DFT results

Calculations on PbTiTa2Se8 (space group Cm) (biaxially strained by +0.8% in the (001) plane) with PBEsol yield a V/N of 26.8 Å3/atom.